[r2SCAN meta-GGA] Y2ScGe2 (P4/mbm): total magnetic moment per atom = 0.11 μB per atom